Calculated properties

Compound	Symmetry	System	Method	Remark	Result
amorphous Si40C44H60 (SiC:H, [H] = 42 at.%)	-	reaction Si-CH3 + H2S → Si-SH + CH4 of one molecule with one Si-CH3 bond, one representative site: d(Si–C) = 1.86 Å, attacked Si neighbors 4 C, leaving C neighbors 3 H + 1 Si, ∠Si–C–X = 107°, 113°, 114° from this bond	PBE0-D3(BJ) on r2SCAN+rVV10 geometries	not checked against measurements; the glass is a bond-switching model	energy of the pre-reaction complex relative to the gas-phase molecule and the bare glass -0.13 eV
bare w-ZnO(10-10)	-	ordered monolayer of the amine C18H39N (R-NH2 → RNH2*, R = octadecyl), 2.98 × 10¹⁴ molecules/cm², 1 per cell	rev-vdW-DF2	this kind of calculation missed its lab check; such tilts were far too large	angle between the chain axis and the surface normal 59 °
otherwise clean Si(001)-(2×1) surface	-	band of the Si-Cl stretch of Cl bonded to Si (one mode per cell) at the reacting site before the step Cl* + H* → HCl(g) (at neighbouring atoms of two dimers in one row (Si-Cl and Sn-H)), cell area 2.4 nm²	rev-vdW-DF2	-	harmonic wavenumber 508 1/cm
reaction of the silicon oxynitride model cluster Si(NH2)(OH)2-OSiH3 with aqueous H2PO4⁻ to break the Si–O bond	-	plus 3 explicit H2O, etchant conc. 1 M, proceeding associatively	PBE0-D3(BJ)/SMD//B3LYP-D4	this method missed its lab check; probably overstates the barrier, as another protonated group would leave first	Δ‡G at 25 °C (greatest increase from the reactants or any preceding local minimum) 72.4 kJ mol⁻¹; log10 of the reaction rate per bond in 1/s from the Eyring equation at 25 °C with 1 M etchant 0.1
abstraction reaction Al(C2H5)3 + H → Al(C2H4)(C2H5)2 + H2 in the gas phase	-	-	transition-state theory with Eckart tunneling on CCSD(T)//ωB97X-D3(BJ)	this method's rates of abstraction were about tenfold off measurements	log₁₀ of the rate coefficient in cm³ molecule⁻¹ s⁻¹ at 100 °C in the high-pressure limit -13.6; log₁₀ of the rate coefficient in cm³ molecule⁻¹ s⁻¹ at 200 °C in the high-pressure limit -13.1; log₁₀ of the rate coefficient in cm³ molecule⁻¹ s⁻¹ at 300 °C in the high-pressure limit -12.7; log₁₀ of the rate coefficient in cm³ molecule⁻¹ s⁻¹ at 400 °C in the high-pressure limit -12.4
AlAs (F-43m) with Te on 6.25% of the As sites (1.4×10²¹ cm⁻³)	-	periodic array of neutral dopants, at the undoped r2SCAN lattice, no spin-orbit coupling	r2SCAN	not checked against measurements	ε_F − ε_c for the undoped host with a jellium background at matched electron concentration 0.490 eV
ferroelectric Pca2_1 Hf0.5Zr0.5O2(001) film sandwiched between Ti-terminated TiN(111) electrodes under short-circuit conditions	-	film 8 cation planes thick, ordered alloy, rock-salt TiN strained in-plane to the film, abrupt one-domain model, polarization measured against cubic fluorite, Al-for-metal substitution in the electrode's first plane at the top interface, polarization toward the top interface	PBEsol on r2SCAN+rVV10 geometries	the same calculation in HSE06 missed its lab check; electrons in the film probably pin an interface's barrier; the film became distorted at an interface	electron Schottky barrier height with polarization pointing away from the interface 0.83 eV; electron SBH at the interface on the head side of the polarization vector 0.23 eV; φ_Bp at the interface where P points from the electrode into the film 3.20 eV; hole barrier Φ_h at the interface with positive bound polarization charge 3.80 eV
O/Cl-Ge(111) (one Cl atop every surface Ge, 2.4 O per nm²)	-	reaction H2O(g) → O(surface) + H2(g), 1.25 nm² surface cell	RPBE//r2SCAN+rVV10	r2SCAN+rVV10 missed its lab check on metals; a rebuilt layer, which a real surface needn't reach	avg. reaction energy, zero to current coverage 1.05 eV
single molybdenum adatom at the B-type step edge, with its triangular microfacet, on zirconium (0001)	-	-	PBEsol	the same calculation in r2SCAN+rVV10 missed its lab check on metal adatoms; one such structure, met by chance	E_ad from the free atom, after surface incorporation or rearrangement -6.867 eV
HfZrO4	Pc	Co on Hf's site, polar orthorhombic phase, Hf and Zr in alternate (001) planes, charge -2, spin 3/2, about C1 symmetry, nucleus: Hf with 7 O at 2.04 to 2.30 Å, 3.71 Å from the atom with the most spin	PBEsol on HSE06 geometries	-	spin density integrated over the atom's Voronoi cell 0.003 electrons
gaseous CuCp(OH2)	-	name: aqua(cyclopentadienyl)copper	binary-encounter-Bethe (BEB) theory on G0W0 levels//ωB97X-D3(BJ)	not checked against measurements	electron collisional ionisation rate coefficient in a Maxwellian plasma with kT_e = 2 eV 1.2e-15 m³/s; electron collisional ionisation rate coefficient in a Maxwellian plasma with kT_e = 3 eV 6.5e-15 m³/s; electron collisional ionisation rate coefficient in a Maxwellian plasma with kT_e = 5 eV 3.2e-14 m³/s; electron collisional ionisation rate coefficient in a Maxwellian plasma with kT_e = 10 eV 1.4e-13 m³/s
gas-phase oxidative addition CuCp + SiH4 → CuH(SiH3)Cp	-	-	transition-state theory with Eckart tunneling on r2SCAN-D4//ωB97X-D3(BJ)	the same calculation in ωB97M-V missed its lab check on rates; part of the path wasn't followed, so the barrier may be higher; needs a change of spin, so may be far slower; may be far slower at low pressure; a path in another spin may be far faster	log10 of the HPL rate coefficient (cm³ molecule⁻¹ s⁻¹) on the triplet PES at 100 °C -27.2; log10 of the HPL rate coefficient (cm³ molecule⁻¹ s⁻¹) on the triplet PES at 200 °C -23.8; log10 of the HPL rate coefficient (cm³ molecule⁻¹ s⁻¹) on the triplet PES at 300 °C -21.6; log10 of the HPL rate coefficient (cm³ molecule⁻¹ s⁻¹) on the triplet PES at 400 °C -19.9
a-InGaZnO (In:Ga:Zn = 2:3:1)	-	O atom (bonded to 1 In and 2 Ga; 3.49 Å from the defect) at an O vacancy (charge +2; the missing O was bonded to 4 In; nearest metals In at 2.0 Å, In at 2.3 Å, In at 2.3 Å, In at 2.4 Å and Ga at 3.8 Å)	r2SCAN	not checked against measurements; a learned potential made the glass; includes a lasting rearrangement of the glass; without the cell's charged background, about 0.2 eV higher per unit of positive charge; with the core hole its sign may differ	initial-state chemical shift of the O 1s binding energy from its mean in the defect-free film 0.27 eV; change in the atom's initial-state O 1s binding energy on introducing the defect -0.04 eV
IrAl	Pm-3m	vacancy-assisted Sn migration, on the Al sublattice, in a pair with one Al vacancy	optB86b-vdW on r2SCAN geometries	not checked against measurements; an upper bound; activation energies built on it missed their lab check	E_m (3D) 1.99 eV; highest saddle-point energy for solute jumps, relative to the most stable solute–vacancy pair 1.88 eV
Si2H6* → SiH3SiH2* + H* on Rh(111) at an hfac precoverage of 1.3 nm⁻²	-	1.57 nm² cell, hfac: hexafluoroacetylacetonate	harmonic transition-state theory on r2SCAN+rVV10//rev-vdW-DF2	the same calculation in rev-vdW-DF2 missed its lab check on clean surfaces' barriers; it may split as it lands; no saddle was found on the path; the slab's lower magnetic state isn't used; further bonds break past the saddle	log10(k_1/s⁻¹), forward step, T = 200 °C 12.9; log10(k_1/s⁻¹), forward step, T = 300 °C 13.0; log10(k_1/s⁻¹), forward step, T = 400 °C 13.1
InAs	F-43m	sheared along [11-2] on (111), cell otherwise free to relax	r2SCAN	not checked against measurements	engineering shear strain γ_m corresponding to the stress maximum 35 %
surface reaction CH3NC(CH2)N* → CH2CN* + CH3N* on η2 CuAl(001) (Al/Cu termination, b < c < a setting)	-	-	RPBE//rev-vdW-DF2	the barrier may be too low, as DFT didn't follow the whole path	energy barrier for the surface reaction from the adsorbed initial state 1.38 eV
the reaction Mo((CH3)3CN)2Cl2* → Mo((CH3)3CN)2Cl* + Cl* on Mo(110) precovered with 24.0 B per nm²	-	1.75 nm² cell	rev-vdW-DF2	this method missed its lab check on clean surfaces' barriers; an adsorbed state may be short-lived; the barrier may be far too high, as the path may not begin at the reactant's lowest pose; the search may have missed a lower arrangement of the layer; no saddle was found on the path	peak energy of the proposed reaction pathway with respect to the adsorbed reactant 1.03 eV
parallel bilayer of GaSe-type InS on ZrSe2 in AbC CaaC stacking	-	sites labeled bottom to top, uppercase for anions and lowercase for cations, strained to the same lattice parameter	rev-vdW-DF2	not checked against measurements; sensitive to the choice of valence shells	energy relative to AbC AbbA stacking 85.77 meV per unit cell; interlayer separation measured between the facing planes of atoms 3.605 angstrom
hexagonal La2O3	P-3m1	Hf on La's site next to Zr on La's site, charge 0, on the O site with 4 La at 2.37 to 2.45 Å	r2SCAN	-	mean QTAIM charge q(O) of 2 atoms 3.8 Å from the centre of the defect -1.42 e; Bader partial charge q on one lanthanum atom lying 4.0 Å from the defect center 2.10 e; Bader partial charge q on one oxygen atom lying 4.0 Å from the defect center -1.42 e; Bader partial charge q on one oxygen atom lying 4.4 Å from the defect center -1.42 e; Bader partial charge q on one lanthanum atom lying 5.7 Å from the defect center 2.08 e; Bader partial charge q on one lanthanum atom lying 5.8 Å from the defect center 2.08 e
Au/Cu(100) (single adatom, 1.5% biaxial compression)	-	-	transition-state theory on RPBE with r2SCAN+rVV10's prefactor	not checked against measurements	k_hop per path along the easiest direction (T = 25 °C) 72000 s⁻¹; k_hop per path along the easiest direction (T = 100 °C) 2.3e+06 s⁻¹; k_hop per path along the easiest direction (T = 250 °C) 1.1e+08 s⁻¹; k_hop per path along the easiest direction (T = 400 °C) 1e+09 s⁻¹
a-InGaZnO (In:Ga:Zn = 5:1:6)	-	O atom (neighbours Zn at 1.94 Å (which has 4 O), Zn at 2.00 Å (4 O), In at 2.11 Å (4 O), In at 2.11 Å (6 O); 2.87 Å from the defect) at an O vacancy holding two H (charge 0; as two H on metals; the missing O was bonded to 1 In and 2 Zn; nearest metals Zn at 1.9 Å, In at 2.1 Å, Zn at 2.1 Å, Zn at 2.8 Å and Zn at 3.0 Å)	LAK on r2SCAN geometries	such values missed their lab check; a learned potential made the glass; includes a lasting rearrangement of the glass	C_Q (e²qQ/h) of ¹⁷O -2.56 MHz; η (EFG) 0.54
gas-phase dissociation HfCl4(NCMe)⁻ (rearranged) → HfCl3(NCMe) + Cl⁻	-	NCMe: acetonitrile	ωB97M-V//ωB97X-D3(BJ)	not checked against measurements; the ion may have a lower form	energy change on dissociation at 0 K 2.30 eV
surface-fluorinated monoclinic ZrO2(-111) (F coverage: 18.0 atoms/nm²)	-	ligand transfer F* + HCOOH → HCOO* + HF, which hands HCOO to a top Zr atom (originally bonded to 5 F and 3 O), 1.33 nm² surface cell	r2SCAN+rVV10	the product has a lower form; the starting site has a lower form; the surface is metastable, as it has a lower form	new O–Zr bond length in the product 2.11 angstrom